* monoclinic Y₄InS₂ (space group P2₁/m), neutral yttrium vacancy (4-fold site), simulation box of 28 atoms: BEEF-vdW DOS within ~0.4 eV of EF 0.639 states/eV per atom
* orthorhombic ordered YZn₄In₀.₅Ga₀.₅ (space group Immm): LDA DOS within ~0.4 eV of EF 0.348 states/eV per atom
* tetragonal Sr₅Ge₂Si (space group I4/mcm): PBEsol (remark: doubtful: it relaxed to a cell whose proportions differ from the given one's by over 8%) DOS within ~0.4 eV of EF 0.513 states/eV per atom
* trigonal CaIrSn (space group P31m): r2SCAN+D3(BJ)+SOC DOS within ~0.4 eV of EF 0.483 states/eV per atom
* trigonal K₂PdNiH₆ (space group P3̄m1), iron substitutional on nickel, substituted fraction x = 1/6: HISS DOS within ~0.4 eV of EF 0.005 states/eV per atom, net spin magnetization integrated over the cell 2 μ_B, largest single-site spin moment (m_max) 3.110 μ_B
* Ca2Pd3Si (space group R-3m): LDA DOS within ~0.4 eV of EF 0.378 states/eV per atom
* Hf8C4N (space group R-3m): SCAN+rVV10 DOS within ~0.4 eV of EF 0.339 states/eV per atom
* Si5CGe4 (space group P1): r²SCAN DOS within ~0.4 eV of EF 0.044 states/eV per atom
* Mg4RhCu3 (space group P4/mmm), neutral Mg-on-Cu antisite (site 1 of 3), 32-atom cell: vdW-DF2 DOS within ~0.4 eV of EF 0.384 states/eV per atom
* Mg2Pt6B (space group Fm-3m): HSE06 DOS within ~0.4 eV of EF 0.375 states/eV per atom
* tetragonal ordered MgIn₄.₅Ga₀.₅ (space group P4/mmm): HSE06 DOS within ~0.4 eV of EF 0.376 states/eV per atom
* Ca2MgZn4Ge3 (space group P-4m2), In substituting for Mg, 1 in 4: HISS DOS within ~0.4 eV of EF 0.157 states/eV per atom
* rhombohedral Pt₃Te₈ (space group R3̄): PBEsol DOS within ~0.4 eV of EF 0.484 states/eV per atom, G_VRH 36.78 GPa, E_Hill 94.51 GPa, c11 109.2 GPa, c12 45.71 GPa, c13 53.50 GPa
* C15 PuIr₂, tantalum substitutional on plutonium, substituted fraction x = 1/8: PBEsol (remark: doubtful) DOS within ~0.4 eV of EF 2.024 states/eV per atom, DOS spin polarization near EF 63.94 %, net spin magnetization integrated over the cell 33.45 μ_B
* monoclinic ordered Hf₀.₂₅Zr₀.₂₅Ti₀.₅SSe (space group C2/m): BEEF-vdW DOS within ~0.4 eV of EF 0.367 states/eV per atom
* trigonal FeAl₆Ge₂ (space group P31m), silicon substitutional on germanium, substituted fraction x = 1/12: r2SCAN+SOC (remark: doubtful: the cells may differ in a second way, such as a distortion that only some of them made, so their differences needn't come from the stated change) DOS within ~0.4 eV of EF 0.259 states/eV per atom
* hexagonal Nb₄NiInC₂ (space group P6̄m2): r2SCAN+rVV10 DOS within ~0.4 eV of EF 0.470 states/eV per atom
* tetragonal NpCuPO (space group P4/nmm), lutetium substitutional on neptunium, substituted fraction x = 1/8: LDA DOS within ~0.4 eV of EF 1.170 states/eV per atom, DOS spin polarization near EF 91.92 %, net spin magnetization integrated over the cell 20.54 μ_B, largest single-site spin moment (m_max) 2.604 μ_B
* Sr2Pt3PdSi4 (space group P-4m2), neutral Sr-on-Pt antisite (4-fold site), 30-atom cell: HISS DOS within ~0.4 eV of EF 0.339 states/eV per atom
* CaMgNiGe2 (space group I-4m2), Zr substituting for Ca, 1 in 5: rVV10 DOS within ~0.4 eV of EF 0.356 states/eV per atom
* monoclinic Ga₃Al₅N₇As (space group Cm), zinc substitutional on gallium (site 1 of 3), substituted fraction x = 1/6: r2SCAN+SOC DOS within ~0.4 eV of EF 0.023 states/eV per atom
* Mo3SnS7Te (space group P3m1), Sb substituting for Mo (site 1 of 3), 8.33% Sb: LDA DOS within ~0.4 eV of EF 0.155 states/eV per atom
* hexagonal Zr₄AuN₃ (space group P6₃/mmc), carbon substitutional on nitrogen (site 2 of 2), substituted fraction x = 1/18: PBEsol DOS within ~0.4 eV of EF 0.420 states/eV per atom
* monoclinic La₂Te₅ (space group P2₁/m), chlorine substitutional on tellurium (site 5 of 5), substituted fraction x = 1/20: vdW-DF-cx DOS within ~0.4 eV of EF 0.292 states/eV per atom
* HgSbP (space group P3m1), Bi substituting for Sb, 1 in 9: r²SCAN DOS within ~0.4 eV of EF 0.285 states/eV per atom
* hexagonal FeCo₄ (space group P6̄m2), nickel substitutional on iron, 25% Ni doping: HSE06 DOS within ~0.4 eV of EF 0.359 states/eV per atom, DOS spin polarization near EF -37.89 %, net spin magnetization integrated over the cell 41.17 μ_B, largest single-site spin moment (m_max) 3.160 μ_B
* tetragonal TiVMoCo (space group P4mm), copper substitutional on cobalt, substituted fraction x = 1/8: r2SCAN+rVV10 DOS within ~0.4 eV of EF 0.898 states/eV per atom
* 9R-BaRuO₃ (space group R3̄m), rubidium substitutional on barium (site 1 of 2), 16.7% Rb doping: r2SCAN+D3(BJ) DOS within ~0.4 eV of EF 0.551 states/eV per atom
* hexagonal Be₂Ru (space group P6₃/mmc), neutral beryllium vacancy (site 1 of 2), simulation box of 36 atoms: r²SCAN DOS within ~0.4 eV of EF 0.633 states/eV per atom
* Sr2Pd3ZnAl2Ga2 (space group I212121): PBEsol DOS within ~0.4 eV of EF 0.532 states/eV per atom, energy relative to the composition-weighted average of Sr₂Pd₃ZnGa₄ and Sr₂Pd₃ZnAl₄ in their P4̄m2 forms -0.049 meV atom⁻¹
* tetragonal TiTaC₂ (space group P4mm): HSE12s DOS within ~0.4 eV of EF 0.215 states/eV per atom
* tetragonal Sr₂MgIn₇ (space group P4̄m2), tin substitutional on indium (site 2 of 5), substituted fraction x = 1/28: PBEsol DOS within ~0.4 eV of EF 0.320 states/eV per atom